At the HSE06+D3 level, ScSb<sub>3</sub>Te<sub>6</sub> (space group P2<sub>1</sub>/m, #11) shows a magnetic moment of 0.00 μB per atom. According to r2SCANh, Ag2HgSiSeS3 (space group Pc) has a magnetic moment of 0.00 μB per atom.